DFT results

Formula, Symmetry, Theory, Magnetization M [μB/atom]
Fe3Ir, Immm, TM, 2.25